Calculated properties

Calculations on a sheet of InGaSe2 in R3m (3 layers) with HSE06 (remark: doubtful) yield an EA of 4.5 eV.

With PBEsol, we obtain for S substituting for C (site 1 of 2) in W2C in P-31m (1 in 9) an energy of substitution of 2.1 eV.